Calculated properties

r²SCAN predicts that CsHgF4 in C2/c, No. 15 has a formation energy of -1.91 eV atom⁻¹. r²SCAN predicts that AgZnF5 in C2/c has a formation energy of -1.71 eV atom⁻¹. r²SCAN predicts that Zr4CuGe in I422 has a formation energy of -0.44 eV atom⁻¹. r²SCAN gives Ca2RhZn2 in Immm, No. 71 a formation energy of -0.41 eV atom⁻¹. r²SCAN gives IrSnAs in P21/c a formation energy of -0.34 eV atom⁻¹. r2SCAN+rVV10 gives YRhBi2 in I4/mmm, No. 139 a formation energy of -0.61 eV atom⁻¹. r²SCAN predicts that Sr2Ni4ZnGe3 in P-4m2 has a formation energy of -0.43 eV atom⁻¹. r2SCAN+rVV10 predicts that K5PdAuO2 in P4/mmm, No. 123 has a formation energy of -0.80 eV atom⁻¹. r2SCAN+U predicts that Ca2Cu(PO4)2 in C2/m, No. 12 has a formation energy of -2.75 eV atom⁻¹. r²SCAN predicts that Ba2InSn in P2_1/m, No. 11 has a formation energy of -0.73 eV atom⁻¹. r2SCAN+U gives KTlUCl6 in P-31c, No. 163 a formation energy of -1.95 eV atom⁻¹. r2SCAN+rVV10 predicts that CsAu3Te2 in P-3m1, No. 164 has a formation energy of -0.38 eV atom⁻¹. r²SCAN predicts that T2 phase W5SiB2 has a formation energy of -0.27 eV atom⁻¹. r2SCAN+rVV10 gives C13H9NO6 in P-1, No. 2 a formation energy of -0.28 eV atom⁻¹. r²SCAN predicts that SrSn2Ge2 in P-3m1, No. 164 has a formation energy of -0.26 eV atom⁻¹. r²SCAN gives Pt13Ag3 in Amm2 a formation energy of 0.01 eV atom⁻¹. r2SCAN+rVV10 gives NaYMgCl6 in P-31c, No. 163 a formation energy of -2.42 eV atom⁻¹. r²SCAN predicts that Ti2NbAl3 in Cmmm, No. 65 has a formation energy of -0.43 eV atom⁻¹. r²SCAN predicts that Mg2NiRh in P4/mmm, No. 123 has a formation energy of -0.32 eV atom⁻¹. r2SCAN+U predicts that Ca2CrReO6 in P21/c has a formation energy of -2.65 eV atom⁻¹. r²SCAN predicts that NaPdH3 in Pm-3m has a formation energy of -0.30 eV atom⁻¹. r²SCAN predicts that EuPdTl2 in Cmcm, No. 63 has a formation energy of -0.50 eV atom⁻¹. r2SCAN+rVV10 predicts that SrTeSe3 in Pnma has a formation energy of -0.93 eV atom⁻¹. r2SCAN+U predicts that NiNpMoO6 in P-31c, No. 163 has a formation energy of -2.30 eV atom⁻¹.